DFT results

## gallium hafnium nitride GaHf$_4$N$_3$ (#194)
r²SCAN results
phonon-limited resistivity at 300 K: 36.8 μΩ cm

## In3MoO7 (P21)
r²SCAN+U results
theoretical band gap: 1.17 eV

## sodium rhodium oxide NaRhO$_2$ (#194)
r²SCAN+rVV10 results
density: 6.10 g/cm³
energy above competing phases: 23 meV/atom
cohesive energy: 4.53 eV/atom

## MnVO$_3$-II
r²SCAN+U results
net magnetic moment: 0.00 μB/atom